Computed values

We ran r2SCAN on the Sr-Mg-In compound SrMgIn3 (I-4m2) and found that its density of states within about 0.2 eV of the Fermi energy is 0.244 states/eV per atom.